Computed values

transition-state theory on rev-vdW-DF2//r²SCAN+rVV10 run on bare Cu(100) surface, reaction [C4H9S]* + MoCl5 → Cl* + [C4H9S]MoCl4 at a full inhibitor layer of butanethiol (bound by BuSH → C4H9S* + ½ H2; 5.9 per nm²), 10 Pa gas pressure, 1.01 nm² cell (remark: not checked against measurements; a lower path may exist; an inhibitor lifts off the surface, over an unknown barrier; each molecule is taken to wait as the bound ion; from a constrained structure, not a true saddle; includes a rearrangement of the surface; other bonds change too; the adsorbed precursor is ionized, so this holds only at about one per cell; the top may be a constrained point on the way into the layer; with estimated vibrations) finished: Arrhenius parameter Ea for the rate constant from the adsorbed state at 400 °C = 2.03 eV, log10(k/s⁻¹) from the adsorbed state at 400 °C = -3.0
transition-state theory on optB88-vdW//r²SCAN+rVV10 run on bare (100) face of TiN, reaction [C6H9]* + RuO4 → [C6H9]O2RuO2* at a full inhibitor layer of 1-hexyne (bound by BuCCH → C6H9* + ½ H2; 5.6 per nm²), 10 Pa gas pressure, 1.78 nm² cell (remark: not checked against measurements; from a constrained structure, not a true saddle; its electronic state is in doubt; other bonds change too; the adsorbed precursor is ionized, so this holds only at about one per cell; the rate leaves out the wait in a deeper state, so may be far too fast; the top may be a constrained point on the way into the layer; with estimated vibrations) finished: Arrhenius parameter Ea for the rate constant from the adsorbed state at 250 °C = 0.32 eV, log10(k/s⁻¹) from the adsorbed state at 250 °C = 8.9
transition-state theory on rev-vdW-DF2//r²SCAN+rVV10 run on bare W(110) surface, reaction [C4H9S]* + Mo(NtBu)2(NMe2)2 → NMe2* + [C4H9S]Mo(NtBu)2(NMe2) (Mo(NtBu)2(NMe2)2 = bis(tert-butylimido)bis(dimethylamido)molybdenum) at a full inhibitor layer of butanethiol (bound by BuSH → C4H9S* + ½ H2; 6.1 per nm²), 10 Pa gas pressure, 1.48 nm² cell (remark: not checked against measurements; an inhibitor lifts off the surface, over an unknown barrier; from a constrained structure, not a true saddle; with estimated vibrations) finished: Arrhenius parameter Ea for the rate constant from the adsorbed state at 250 °C = 8.70 eV, log10(k/s⁻¹) from the adsorbed state at 250 °C = -74.5, log10 of the reaction probability at 250 °C = -90.4
transition-state theory on r²SCAN+rVV10 run on ZnO(0001) (wurtzite, hydroxylated, bridging OH 5.6/nm²), reaction [C6H6N]* + MoCl5 → Cl* + [C6H6N]MoCl4 at a full inhibitor layer of aniline (bound by aniline + OH* → C6H6N* + H2O; 4.9 per nm²), less one molecule per cell,, 10 Pa gas pressure, 1.44 nm² cell (remark: not checked against measurements; from a constrained structure, not a true saddle; the adsorbed precursor is ionized, so this holds only at about one per cell; the polar slab has an unscreened field; the reference layer relaxed to a lower form; with estimated vibrations) finished: Arrhenius parameter Ea for the rate constant from the adsorbed state at 400 °C = 1.18 eV, log10 of the pre-exponential factor for the reaction from the adsorbed state in s⁻¹ at 400 °C = 12.0, log10(k/s⁻¹) from the adsorbed state at 400 °C = 3.2